DFT results

r2SCAN+rVV10 with HSE06 band edges predicts that a substitutional As impurity at the In site in InSb-I (dopant-favourable growth limit, (Δμ_As, Δμ_In) = (-0.32, -0.41) eV with respect to the elements) (remark: an unsure finite-size correction; not checked against measurements) has a defect formation energy ΔH$_D$,q (q = 0, E$_F$ = E$_V$) of 1.60 eV and a defect formation energy ΔH$_D$,q (q = -1, E$_F$ = E$_V$) of 2.78 eV.
r2SCAN+rVV10 with HSE06 band edges predicts that a substitutional B impurity at the Se site in 2H-WSe$_2$ (dopant-favourable growth limit, (Δμ_B, Δμ_Se) = (-0.12, -0.49) eV with respect to the elements) (remark: not checked against measurements) has a defect formation energy ΔH$_D$,q (q = 0, E$_F$ = E$_V$) of 3.16 eV, a defect formation energy ΔH$_D$,q (q = -1, E$_F$ = E$_V$) of 3.46 eV and a formation energy (E$_F$ = E$_g$/2) of 2.71 eV.
r2SCAN+rVV10 with HSE06 band edges gives a substitutional Er impurity at the W site in 2H-WS$_2$ (dopant-favourable growth limit, (Δμ_Er, Δμ_W) = (-5.88, -2.68) eV with respect to the elements) (remark: the defect may not keep this charge in a larger cell; the guest's 4f shell is frozen; not checked against measurements) a defect formation energy ΔH$_D$,q (q = +1, E$_F$ = E$_V$) of 4.09 eV.
hybrid DFT (HSE06) gives interstitial W in cubic SrTiO3 (space group Pm-3m) (with the pure elements as reservoirs) (remark: a lower state may be missing; a hybrid suits this metal reservoir poorly; not checked against measurements) a defect formation energy ΔH$_D$,q (q = +5, E$_F$ = E$_V$) of -7.09 eV, a defect formation energy ΔH$_D$,q (q = +4, E$_F$ = E$_V$) of -4.30 eV, a defect formation energy ΔH$_D$,q (q = +1, E$_F$ = E$_V$) of 4.83 eV and a defect formation energy ΔH$_D$,q (q = 0, E$_F$ = E$_V$) of 8.12 eV.
r2SCAN with HSE06 band edges predicts that P on O's site in HfO2 (space group Pca21) (on the 4a site with 3 Hf + 1 O neighbours at a mean 2.21 Å, in the growth that favours it most, with chemical potentials relative to the elements of -0.16 eV for P and -4.32 eV for O) (remark: not checked against measurements) has a defect formation energy ΔH$_D$,q (q = +3, E$_F$ = E$_V$) of -4.18 eV, a defect formation energy ΔH$_D$,q (q = +2, E$_F$ = E$_V$) of -1.04 eV, a defect formation energy ΔH$_D$,q (q = +1, E$_F$ = E$_V$) of 1.31 eV, a defect formation energy ΔH$_D$,q (q = 0, E$_F$ = E$_V$) of 4.51 eV, a defect formation energy ΔH$_D$,q (q = -1, E$_F$ = E$_V$) of 7.77 eV and a formation energy (E$_F$ = E$_g$/2) of 4.36 eV.
hybrid DFT (HSE06) predicts that Sb on Al's site in α-Al2O3 (space group R-3c) (with the pure elements as reservoirs) (remark: not checked against measurements) has a defect formation energy ΔH$_D$,q (q = -4, E$_F$ = E$_V$) of 38.13 eV.
r2SCAN with HSE06 band edges + a polaron self-interaction correction predicts that a substitutional Y impurity at the Zr site in ferroelectric orthorhombic ZrO$_2$ (dopant-favourable growth limit, (Δμ_Y, Δμ_Zr) = (-8.41, -8.99) eV with respect to the elements) (remark: not checked against measurements) has a defect formation energy ΔH$_D$,q (q = 0, E$_F$ = E$_V$) of 2.00 eV.
r2SCAN with HSE06 band edges predicts that a substitutional Mo impurity at the B site in Al$_7$BN$_8$ (space group #8) (ordered alloy, under the most favorable growth conditions for the defect, Δμ_Mo = 0 eV and Δμ_B = -1.66 eV relative to the elemental phases) (remark: the host itself is unstable; the chemical potentials are unsure; an unsure finite-size correction; not checked against measurements) has a defect formation energy ΔH$_D$,q (q = +3, E$_F$ = E$_V$) of -5.33 eV and a defect formation energy ΔH$_D$,q (q = -4, E$_F$ = E$_V$) of 20.41 eV.
r2SCAN with HSE06 band edges gives Ru at an interstitial site in anatase (TiO$_2$) (at the chemical-potential limit giving the lowest formation energy, Δμ(Ru) = 0 eV (elemental reference)) (remark: a lower state may be missing; not checked against measurements) a defect formation energy ΔH$_D$,q (q = +3, E$_F$ = E$_V$) of -6.10 eV, a defect formation energy ΔH$_D$,q (q = +2, E$_F$ = E$_V$) of -3.70 eV, a defect formation energy ΔH$_D$,q (q = +1, E$_F$ = E$_V$) of -0.18 eV and a defect formation energy ΔH$_D$,q (q = 0, E$_F$ = E$_V$) of 2.94 eV.
r2SCAN+rVV10 with HSE06 band edges predicts that Ag at an interstitial site in alpha-SnO (space group #129) (at the chemical-potential limit giving the lowest formation energy, Δμ(Ag) = 0 eV (elemental reference)) (remark: an unsure finite-size correction; a lower state may be missing; not checked against measurements) has a defect formation energy ΔH$_D$,q (q = +1, E$_F$ = E$_V$) of 2.10 eV and a formation energy (E$_F$ = E$_g$/2) of 2.23 eV.
r2SCAN with HSE06 band edges + a hydrogenic model with r2SCAN's band mass predicts that Zn at an interstitial site in monoclinic Ga$_2$O$_3$ (at the chemical-potential limit giving the lowest formation energy, Δμ(Zn) = -0.3 eV (elemental reference)) (remark: a lower state may be missing; not checked against measurements) has a defect formation energy ΔH$_D$,q (q = +1, E$_F$ = E$_V$) of 0.56 eV and a defect formation energy ΔH$_D$,q (q = 0, E$_F$ = E$_V$) of 4.72 eV.
r2SCAN with HSE06 band edges gives a substitutional Ge impurity at the La site in hexagonal La$_2$O$_3$ (for atomic reservoirs at Δμ(Ge) = 0 eV and Δμ(La) = 0 eV, zero being the pure element) (remark: not checked against measurements) a defect formation energy ΔH$_D$,q (q = +1, E$_F$ = E$_V$) of 2.59 eV, a defect formation energy ΔH$_D$,q (q = 0, E$_F$ = E$_V$) of 6.28 eV, a defect formation energy ΔH$_D$,q (q = -1, E$_F$ = E$_V$) of 9.07 eV and a formation energy (E$_F$ = E$_g$/2) of 5.23 eV.
r2SCAN with HSE06 band edges gives Al on Si's site in HfSiO4 (space group I41/amd) (in the growth that favours it most, with chemical potentials relative to the elements of -6.62 eV for Al and -7.1 eV for Si) (remark: not checked against measurements) a defect formation energy ΔH$_D$,q (q = -1, E$_F$ = E$_V$) of 3.44 eV and a formation energy (E$_F$ = E$_g$/2) of -0.18 eV.
r2SCAN with HSE06 band edges + a hydrogenic model with r2SCAN's band mass gives Li at an interstitial site in zincite (ZnO) (at the chemical-potential limit giving the lowest formation energy, Δμ(Li) = -1.38 eV (elemental reference)) (remark: a lower state may be missing; not checked against measurements) a defect formation energy ΔH$_D$,q (q = 0, E$_F$ = E$_V$) of 0.95 eV.
r2SCAN with HSE06 band edges predicts that interstitial Mo in zinc-blende GaAs (space group F-43m) (in the growth that favours it most, with chemical potentials relative to the elements of -0.13 eV for Mo) (remark: a lower state may be missing; not checked against measurements) has a defect formation energy ΔH$_D$,q (q = +2, E$_F$ = E$_V$) of 2.80 eV, a defect formation energy ΔH$_D$,q (q = +1, E$_F$ = E$_V$) of 3.13 eV, a defect formation energy ΔH$_D$,q (q = 0, E$_F$ = E$_V$) of 3.89 eV and a formation energy (E$_F$ = E$_g$/2) of 3.81 eV.
r2SCAN with HSE06 band edges gives interstitial Mo in wurtzite BeO (space group P63mc) (in the growth that favours it most, with chemical potentials relative to the elements of 0 eV for Mo) (remark: a lower state may be missing; an unsure finite-size correction; the guest may have taken a host atom's site; not checked against measurements) a defect formation energy ΔH$_D$,q (q = +5, E$_F$ = E$_V$) of -2.86 eV and a defect formation energy ΔH$_D$,q (q = +4, E$_F$ = E$_V$) of -2.11 eV.